First-principles data

Q: What does r2SCAN give for Pd5Au6Zn (Cmmm)?
A: The ratio of absorption cross-section to particle volume for a small sphere suspended in water at wavelengths of 400 to 700 nm is 20 μm²/μm³ and the ratio of absorption cross-section to particle volume for a small sphere suspended in water at wavelengths of 700 to 1350 nm is 5.2 μm²/μm³.

Task: estimate the r2SCAN result for Ge1 Pd2 Tb1 (Pnma).
Answer: ratio of absorption cross-section to particle volume for a small sphere suspended in water at wavelengths of 400 to 700 nm 16 μm²/μm³ and ratio of absorption cross-section to particle volume for a small sphere suspended in water at wavelengths of 700 to 1350 nm 4.7 μm²/μm³

Q: What does r2SCAN give for N3 Sc2 Zr1 (P$\bar{3}$m1)?
A: The ratio of absorption cross-section to particle volume for a small sphere suspended in water at wavelengths of 400 to 700 nm is 14 μm²/μm³ and the ratio of absorption cross-section to particle volume for a small sphere suspended in water at wavelengths of 700 to 1350 nm is 27 μm²/μm³.

Q: What does r²SCAN+rVV10 give for Nb2 Se3 (P3m1)?
A: The ratio of absorption cross-section to particle volume for a small sphere suspended in water at wavelengths of 400 to 700 nm is 9.6 μm²/μm³ and the ratio of absorption cross-section to particle volume for a small sphere suspended in water at wavelengths of 700 to 1350 nm is 7.0 μm²/μm³.

Q: What does r2SCAN give for Mg3 Pd12 Sc1 (P4/mmm)?
A: The ratio of absorption cross-section to particle volume for a small sphere suspended in water at wavelengths of 400 to 700 nm is 16 μm²/μm³ and the ratio of absorption cross-section to particle volume for a small sphere suspended in water at wavelengths of 700 to 1350 nm is 6.6 μm²/μm³.

Q: What does r²SCAN+rVV10 give for Bi2 Cu2 In1 O4 Te2 (I4/mmm)?
A: The ratio of absorption cross-section to particle volume for a small sphere suspended in water at wavelengths of 400 to 700 nm is 5.1 μm²/μm³ and the ratio of absorption cross-section to particle volume for a small sphere suspended in water at wavelengths of 700 to 1350 nm is 11 μm²/μm³.

Task: estimate the r2SCAN result for Fe2 Ta1 Ti3 (P4/mmm).
Answer: ratio of absorption cross-section to particle volume for a small sphere suspended in water at wavelengths of 400 to 700 nm 10 μm²/μm³ and ratio of absorption cross-section to particle volume for a small sphere suspended in water at wavelengths of 700 to 1350 nm 4.3 μm²/μm³

Task: estimate the r2SCAN result for Ag2 Zn3 (R$\bar{3}$m).
Answer: ratio of absorption cross-section to particle volume for a small sphere suspended in water at wavelengths of 400 to 700 nm 10 μm²/μm³ and ratio of absorption cross-section to particle volume for a small sphere suspended in water at wavelengths of 700 to 1350 nm 1.5 μm²/μm³

Task: estimate the r2SCAN result for Ag3 Ba2 In5 (P$\bar{4}$m2).
Answer: ratio of absorption cross-section to particle volume for a small sphere suspended in water at wavelengths of 400 to 700 nm 19 μm²/μm³ and ratio of absorption cross-section to particle volume for a small sphere suspended in water at wavelengths of 700 to 1350 nm 5.2 μm²/μm³

Task: estimate the r2SCAN result for Mg2 Sr1 Y1 (P4/mmm).
Answer: ratio of absorption cross-section to particle volume for a small sphere suspended in water at wavelengths of 400 to 700 nm 26 μm²/μm³ and ratio of absorption cross-section to particle volume for a small sphere suspended in water at wavelengths of 700 to 1350 nm 8.2 μm²/μm³

Task: estimate the r2SCAN result for La1 Pd1 Si3 (I4mm).
Answer: ratio of absorption cross-section to particle volume for a small sphere suspended in water at wavelengths of 400 to 700 nm 12 μm²/μm³ and ratio of absorption cross-section to particle volume for a small sphere suspended in water at wavelengths of 700 to 1350 nm 4.9 μm²/μm³

Q: What does r²SCAN+U give for Cu2 Fe1 O4 (I4$_{1}$/amd)?
A: The ratio of absorption cross-section to particle volume for a small sphere suspended in water at wavelengths of 400 to 700 nm is 7.3 μm²/μm³ and the ratio of absorption cross-section to particle volume for a small sphere suspended in water at wavelengths of 700 to 1350 nm is 4.7 μm²/μm³.